First-principles data

Calculations on gaseous HCNH (name: iminomethyl radical) with ωB97X-D3(BJ) yield a zero-point vibrational energy of 0.709 eV.
Calculations on gaseous MoCp2⁻ (doublet, anion of: bis(cyclopentadienyl)molybdenum) with ωB97X-D3(BJ) yield a zero-point vibrational energy of 4.482 eV.
Calculations on gaseous In(SiH3)⁺ (doublet, cation of: (silyl)indium) with ωB97X-D3(BJ) yield a zero-point vibrational energy of 0.639 eV, a lowest harmonic vibrational frequency of 183 1/cm and a harmonic wavenumber of the highest-frequency mode of 2312 1/cm.
Calculations on gaseous TaCl3(NMe2)⁺ (singlet, cation of: trichloro(dimethylamido)tantalum) with ωB97X-D3(BJ) yield a zero-point vibrational energy of 2.370 eV.
Calculations on gaseous RuF⁻ (quintet, anion of: ruthenium monofluoride) with ωB97X-D3(BJ) yield a zero-point vibrational energy of 0.027 eV and a vibrational constant ω<sub>e</sub> of 441 1/cm.
Calculations on gaseous HfCl3(OPh) (name: trichloro(phenoxo)hafnium) with ωB97X-D3(BJ) yield a zero-point vibrational energy of 2.697 eV.
Calculations on gaseous ZnEt(NMe2) (name: (dimethylamido)(ethyl)zinc) with ωB97X-D3(BJ) yield a zero-point vibrational energy of 3.989 eV.
Calculations on gaseous BCl(NH2)2 (name: diaminochloroborane) with ωB97X-D3(BJ) yield a zero-point vibrational energy of 1.617 eV, a lowest harmonic vibrational frequency of 321 1/cm and a harmonic wavenumber of the highest-frequency mode of 3752 1/cm.
Calculations on gaseous NbCl5(PH3)⁺ (doublet, in loosely held pieces, cation of: pentachloro(phosphine)niobium) with ωB97X-D3(BJ) (remark: DFT may falsely share the charge between the ion's pieces) yield a zero-point vibrational energy of 0.927 eV.
Calculations on gaseous CuH(dmap)⁺ (singlet, rearranged, cation of: (1-dimethylamino-2-propoxo)hydridocopper) with ωB97X-D3(BJ) yield a zero-point vibrational energy of 5.064 eV.
Calculations on gaseous CoH2⁺ (triplet, rearranged, cation of: cobalt dihydride) with ωB97X-D3(BJ) yield a zero-point vibrational energy of 0.393 eV.
Calculations on gaseous SFBr⁻ (doublet, anion of: bromofluorosulfur) with ωB97X-D3(BJ) yield a zero-point vibrational energy of 0.052 eV.